First-principles data

PBEsol run on cubic perovskite potassium trifluorocuprate(II), neutral H at an interstitial site, 40-site supercell, all Δμ = 0 relative to the elemental phases finished: E_f = 2.09 eV
PET-OMat-S (machine-learned potential) run on MoVPt2Se8 in P2, neutral Pt vacancy (site 1 of 2), 24-atom cell, from the pure elements (remark: doubtful: it includes the strain energy of another functional's geometry) finished: E_f = 1.99 eV
HSE06 run on SnGeSb4Te8 in Pm, neutral Sb vacancy (site 3 of 4), 28-atom cell, from the pure elements (remark: doubtful: it includes the strain energy of another functional's geometry) finished: E_f = 1.11 eV
LDA run on Ga6NAs4Sb in Cm, neutral H interstitial, 36-atom cell, from the pure elements (remark: doubtful: it includes the strain energy of another functional's geometry) finished: E_f = -0.67 eV
r2SCAN run on Mo7Cr in R-3m, neutral Mo-on-Cr antisite, 32-atom cell, Cr-rich finished: E_f = -0.65 eV
r2SCAN run on In3Ga3P2As4 in P3m1, neutral In monovacancy (next to 1 As and 3 P), 48-site supercell, all Δμ = 0 relative to the elemental phases (remark: doubtful) finished: E_f = 4.11 eV
r2SCAN+D3(BJ) run on In3AlPAs3 in Pm, neutral In self-interstitial, 32-site supercell, all Δμ = 0 relative to the elemental phases finished: E_f = 3.62 eV
MS0 run on NaRuBi2O6 in R3, neutral Ru-on-Bi antisite defect (site 1 of 2), 30-site supercell, all Δμ = 0 relative to the elemental phases (remark: doubtful: it includes the strain energy of another functional's geometry) finished: E_f = 1.08 eV
r2SCAN run on HfTiC2 in P4/nmm, neutral C self-interstitial, 32-site supercell, all Δμ = 0 relative to the elemental phases finished: E_f = 3.09 eV
PBEsol run on Hf3VO8 in C2/m, neutral H at an interstitial site, 36-site supercell, all Δμ = 0 relative to the elemental phases finished: E_f = -0.08 eV
LDA run on MgY2S4 in Cmc2_1, neutral Mg monovacancy, 28-site supercell, all Δμ = 0 relative to the elemental phases (remark: doubtful: it includes the strain energy of another functional's geometry) finished: E_f = 5.40 eV
PBEsol run on Cs3Ag3P2 in R-3m, neutral P monovacancy, 32-site supercell, all Δμ = 0 relative to the elemental phases finished: E_f = 2.43 eV